At the optB88-vdW//rev-vdW-DF2 level, the bond scission of adsorbed CHOH that gives COH* and H* on rhodium (211) (remark: the same calculation in rev-vdW-DF2 missed its lab check; no saddle, as the path falls straight to the products) shows a barrier along the proposed path, relative to the adsorbed reactant of 0.53 eV.
According to RPBE//rev-vdW-DF2, O2* dissociation to 2 O* on C2H5/Ru(0001) at a coverage of 2.9 C2H5/nm² (A = 1.02 nm²) (remark: an adsorbed state may be short-lived; it may split as it lands; the layer rearranges into a higher form than its reference, and a lower one may exist; the search may have missed a lower arrangement of the layer; no saddle, as the path falls straight to the products) has a barrier along the proposed path, relative to the adsorbed reactant of 0.26 eV.
According to rev-vdW-DF2, the reaction HBr* → Br* + H* on Mo(110) precovered with 8.0 N per nm² (1.12 nm² cell) (remark: this method missed its lab check on clean surfaces' barriers; the layer rearranges into a higher form than its reference, and a lower one may exist; the barrier may be far too high, as the top wasn't joined to the reactant; no saddle, as the path falls straight to the products) has a barrier along the proposed path, relative to the adsorbed reactant of 0.52 eV and a peak energy of the proposed pathway relative to the adsorbed products at infinite separation of 1.81 eV.